Computed values

Compound & Symmetry & Case & Functional & Remark & Result \\
\hline
diamond cubic Si & Fd-3m & nitrogen-tin pair (N$_\text{Si}$–Sn$_\text{Si}$), total magnetic moment 1 μB for q = 0 and 0 μB for q = -1 & HSE06 & such barriers missed their lab check, and real ones can be far lower & height of the crossing point above the initial-state minimum in the configuration coordinate diagram, electron capture at q = 0 0.00 eV; Marcus barrier height for electron trapping at the defect with charge 0 0.00 eV; Marcus barrier for valence-band hole capture by the -1 charge state 0.59 eV \\
beta-Si$_{3}$N$_{4}$ & - & interstitial tantalum, μ$_{tot}$(q = -1) = 0 μB, μ$_{tot}$(q = -2) = 1 μB, q = -1 in a metastable atomic configuration & DD-r2SCAN & one charge is never the lowest (negative U); a lower electronic state was found; the same atoms are lower as another defect; such barriers missed their lab check, and real ones can be far lower & height of the crossing point above the initial-state minimum in the configuration coordinate diagram, electron capture at q = -1 1.56 eV; Marcus barrier height for electron trapping at the defect with charge -1 1.41 eV \\
bixbyite In2O3 & Ia-3 & Pd on In's site, on the In site with 6 O neighbours at a mean 2.18 Å, net spin 0 μB at charge +1 and 1 μB at charge 0 & HSE06 & the host also self-traps holes; such barriers missed their lab check, and real ones can be far lower & E$_{b}$,p (classical, CC diagram, q = 0 before capture) 0.27 eV \\
o-HfO$_{2}$ & Pca2$_{1}$ & strontium-for-hafnium substitution, total magnetic moment 1 μB for q = +1 and 0 μB for q = 0 & HSE06 & the same atoms are lower as another defect; from an extrapolated curve; such barriers missed their lab check, and real ones can be far lower & E$_{b}$,p (classical, CC diagram, q = 0 before capture) 0.05 eV; Marcus barrier for valence-band hole capture by the 0 charge state 0.06 eV \\
cubic Y$_{2}$O$_{3}$ & - & nickel-for-yttrium substitution, Y site with O coordination number 6 and average bond distance 2.28 Å, supercell moment 2 μB for charge -1, 1 μB for charge -2, metastable atomic arrangement for charge -2 & HSE06 & a real capture probably passes through an excited state; one vibration describes it poorly; the host also self-traps holes; from an extrapolated curve; such barriers missed their lab check, and real ones can be far lower & E$_{b}$,p (classical, CC diagram, q = -2 before capture) 2.16 eV; Marcus barrier for valence-band hole capture by the -2 charge state 1.22 eV \\
wurtzite ZnO & - & silver-vacancy pair (Ag$_\text{Zn}$–Vac$_\text{Zn}$), total magnetic moment 2 μB for q = +1 and 1 μB for q = 0 & HSE06 & the spin is unsure; the carrier changes its orbital on the way; such barriers missed their lab check, and real ones can be far lower & E$_{b}$,p (classical, CC diagram, q = 0 before capture) 0.08 eV \\
CuAu-I ordered In$_{0.5}$Ga$_{0.5}$As & P-4m2 & palladium-for-gallium substitution, total magnetic moment 1 μB for q = 0 and 0 μB for q = -1 & DD-r2SCAN & from an extrapolated curve; such barriers missed their lab check, and real ones can be far lower & E$_{b}$,p (classical, CC diagram, q = -1 before capture) 0.20 eV \\
InGaZnO$_{4}$ & P2/m & tin-zinc pair (Sn$_\text{In}$–Zn$_\text{Ga}$), ordered-cation cell, In site, coordination number 6 (O), d$_{avg}$ = 2.19 Å, M = 1 μB (q = +1), M = 0 μB (q = 0) & r²SCAN & one charge would lose its carrier to a band; such barriers missed their lab check, and real ones can be far lower & height of the crossing point above the initial-state minimum in the configuration coordinate diagram, electron capture at q = +1 1.15 eV \\
monoclinic ZrO$_{2}$ & - & lanthanum-for-zirconium substitution, total magnetic moment 1 μB for q = 0 and 0 μB for q = -1 & HISS & the same atoms are lower as another defect; such barriers missed their lab check, and real ones can be far lower & height of the crossing point above the initial-state minimum in the configuration coordinate diagram, electron capture at q = 0 1.18 eV; Marcus barrier height for electron trapping at the defect with charge 0 1.89 eV \\
zincblende GaAs & F-43m & osmium-for-gallium substitution, total magnetic moment 1 μB for q = 0 and 2 μB for q = -1 & HSE06 & the spin is unsure; from an extrapolated curve; such barriers missed their lab check, and real ones can be far lower & E$_{b}$,p (classical, CC diagram, q = -1 before capture) 1.84 eV \\
anatase TiO2 & I41/amd & Co on Ti's site, net spin 3 μB at charge 0 and 4 μB at charge -1, in a metastable form at charge 0 & HSE06 & the same atoms are lower as another defect; a lower electronic state was found; such barriers missed their lab check, and real ones can be far lower & height of the crossing point above the initial-state minimum in the configuration coordinate diagram, electron capture at q = 0 0.72 eV; Marcus barrier height for electron trapping at the defect with charge 0 0.72 eV \\
zincblende InP & F-43m & silver-for-indium substitution, total magnetic moment 1 μB for q = -1 and 0 μB for q = -2 & r²SCAN & from an extrapolated curve; such barriers missed their lab check, and real ones can be far lower & E$_{b}$,p (classical, CC diagram, q = -2 before capture) 0.67 eV \\
beta-Ga2O3 & C2/m & Br on O's site, on the O site with 3 Ga neighbours at a mean 1.91 Å, net spin 1 μB at charge +2 and 0 μB at charge +1 & HISS & one charge is never the lowest (negative U); the carrier changes its orbital on the way; such barriers missed their lab check, and real ones can be far lower & height of the crossing point above the initial-state minimum in the configuration coordinate diagram, electron capture at q = +2 1.64 eV; Marcus barrier height for electron trapping at the defect with charge +2 1.90 eV \\
tetragonal SrTiO3 & I4/mcm & Re on Ti's site, net spin 2 μB at charge +1 and 3 μB at charge 0 & HISS & depends on the cell's size; may include a distortion of the host itself; from an extrapolated curve; such barriers missed their lab check, and real ones can be far lower & E$_{b}$,p (classical, CC diagram, q = 0 before capture) 0.80 eV \\
hexagonal La$_{2}$O$_{3}$ & - & copper-for-lanthanum substitution, total magnetic moment 1 μB for q = +1 and 0 μB for q = 0 & r²SCAN & it has rearranged away from the named sites; the same atoms are lower as another defect; the host also self-traps holes; from an extrapolated curve; such barriers missed their lab check, and real ones can be far lower & E$_{b}$,p (classical, CC diagram, q = 0 before capture) 0.09 eV; Marcus barrier for valence-band hole capture by the 0 charge state 0.11 eV \\
diamond-cubic Ge & Fd-3m & vacancy of Ge next to interstitial O, net spin 0 μB at charge 0 and 1 μB at charge -1 & HSE06 & from an extrapolated curve; such barriers missed their lab check, and real ones can be far lower & height of the crossing point above the initial-state minimum in the configuration coordinate diagram, electron capture at q = 0 0.31 eV; E$_{b}$,p (classical, CC diagram, q = -1 before capture) 0.12 eV \\